{"formula": "orthorhombic HfFe6Ga6", "sg": "Immm", "case": "neutral Ga vacancy (V_Ga) (site 2 of 3), 26-atom simulation cell", "xc": "HSE06", "density of states N(E) averaged over approximately EF ± 0.4 eV [states/eV per atom]": 0.345, "electron spin polarization in an energy window around EF [%]": -13.93, "total spin moment ms of the cell [μB]": 31.72, "maximum spin magnetic moment on a single atom [μB]": 3.029}
{"formula": "tetragonal ordered LaIr2As0.5P1.5", "sg": "P-4m2", "xc": "r2SCAN+D3(BJ)-ATM", "density of states N(E) averaged over approximately EF ± 0.4 eV [states/eV per atom]": 0.428}
{"formula": "Hf5CdSi4", "sg": "Imma", "case": "far pair", "xc": "LDA", "density of states N(E) averaged over approximately EF ± 0.4 eV [states/eV per atom]": 0.538}
{"formula": "V2CoPd", "sg": "P4/mmm", "case": "Cd substituting for Pd, 1 in 8", "xc": "r2SCAN+SOC", "density of states N(E) averaged over approximately EF ± 0.4 eV [states/eV per atom]": 0.981}
{"formula": "niobium", "xc": "rev-vdW-DF2", "density of states N(E) averaged over approximately EF ± 0.4 eV [states/eV per atom]": 1.445}
{"formula": "orthorhombic ordered RuCl2.5I0.5", "sg": "Amm2", "case": "neutral Cl vacancy (V_Cl) (site 1 of 3), 32-atom simulation cell", "xc": "r2SCAN+SOC", "density of states N(E) averaged over approximately EF ± 0.4 eV [states/eV per atom]": 0.668}
{"formula": "Ta9Zn2Pd25", "sg": "C2", "case": "far pair", "xc": "r2SCAN-L", "density of states N(E) averaged over approximately EF ± 0.4 eV [states/eV per atom]": 0.462}
{"formula": "tetragonal La2Ni3AuAs4", "sg": "P-4m2", "case": "neutral As vacancy (V_As) (site 3 of 3), 40-atom simulation cell", "xc": "HISS", "density of states N(E) averaged over approximately EF ± 0.4 eV [states/eV per atom]": 0.307}
{"formula": "trigonal HfPtAl", "sg": "P31m", "case": "neutral Pt-on-Al antisite (Pt_Al), 27-atom simulation cell", "xc": "r2SCAN", "density of states N(E) averaged over approximately EF ± 0.4 eV [states/eV per atom]": 0.452}
{"formula": "monoclinic Y4BiAs2Se", "sg": "P2/m", "case": "neutral Y-on-Bi antisite (Y_Bi), 32-atom simulation cell", "xc": "r2SCAN+SOC", "density of states N(E) averaged over approximately EF ± 0.4 eV [states/eV per atom]": 0.487}
{"formula": "hexagonal MgCo6P4", "sg": "P-6m2", "case": "Cl at the P position (Cl_P) (9-fold site), 1 out of 12", "xc": "HSE06", "density of states N(E) averaged over approximately EF ± 0.4 eV [states/eV per atom]": 0.313}
{"formula": "NbW2S3Te3", "sg": "Cm", "xc": "r2SCAN+rVV10", "density of states N(E) averaged over approximately EF ± 0.4 eV [states/eV per atom]": 0.323}
{"formula": "Ga3Al2P2Sb3", "sg": "R3m", "case": "neutral Ga-on-Al antisite (next to 3 P and 1 Sb), 30-atom cell", "xc": "HSE06", "remark": "doubtful: the average over energy may be far from the value at the Fermi level itself, and can even change the other way", "density of states N(E) averaged over approximately EF ± 0.4 eV [states/eV per atom]": 0.020}
{"formula": "YFeSi", "sg": "P4/nmm", "xc": "vdW-DF-C09", "density of states N(E) averaged over approximately EF ± 0.4 eV [states/eV per atom]": 0.878}
{"formula": "delafossite PdCoO2", "sg": "R-3m", "case": "Ru substituting for Co, 1 in 7", "xc": "r2SCAN", "density of states N(E) averaged over approximately EF ± 0.4 eV [states/eV per atom]": 0.265, "electron spin polarization in an energy window around EF [%]": -26.77, "total spin moment ms of the cell [μB]": 0.712, "maximum spin magnetic moment on a single atom [μB]": 0.872}
{"formula": "hexagonal V3Pd4", "sg": "P6/mmm", "xc": "PBEsol", "density of states N(E) averaged over approximately EF ± 0.4 eV [states/eV per atom]": 0.888}
{"formula": "rhombohedral La2AsBi", "sg": "R-3m", "xc": "PBEsol", "remark": "doubtful: the average over energy may be far from the value at the Fermi level itself, and can even change the other way", "density of states N(E) averaged over approximately EF ± 0.4 eV [states/eV per atom]": 0.242}
{"formula": "rhombohedral Y2SnN", "sg": "R-3m", "case": "neutral Sn vacancy (V_Sn), 28-atom simulation cell", "xc": "r2SCAN", "density of states N(E) averaged over approximately EF ± 0.4 eV [states/eV per atom]": 0.387}
{"formula": "tetragonal YSc2Pt9", "sg": "P4/mmm", "case": "neutral Pt vacancy (V_Pt) (site 4 of 4), 24-atom simulation cell", "xc": "r2SCAN+D3(BJ)+SOC", "density of states N(E) averaged over approximately EF ± 0.4 eV [states/eV per atom]": 0.599}
{"formula": "Hf5AgSn3", "sg": "P63/mcm", "case": "Zr substituting for Hf (7-fold site), 1 in 20", "xc": "OFR2", "density of states N(E) averaged over approximately EF ± 0.4 eV [states/eV per atom]": 0.695}
{"formula": "monoclinic Hf2Ta4C5", "sg": "C2/m", "case": "N at the C position (N_C) (next to 6 Hf), 1 out of 15", "xc": "PBEsol", "density of states N(E) averaged over approximately EF ± 0.4 eV [states/eV per atom]": 0.305}
{"formula": "tetragonal La2AgCu3Al4", "sg": "P-4m2", "case": "neutral La-on-Cu antisite (La_Cu) (4-fold site), 30-atom simulation cell", "xc": "r2SCAN", "density of states N(E) averaged over approximately EF ± 0.4 eV [states/eV per atom]": 0.493}
{"formula": "CuZn8", "sg": "I4/mmm", "case": "Ga substituting for Zn (next to 2 Cu and 10 Zn), 1 in 24", "xc": "PBEsol", "density of states N(E) averaged over approximately EF ± 0.4 eV [states/eV per atom]": 0.317}
{"formula": "trigonal Zr2Ni12Si7", "sg": "P-3", "xc": "HSEsol", "density of states N(E) averaged over approximately EF ± 0.4 eV [states/eV per atom]": 0.340}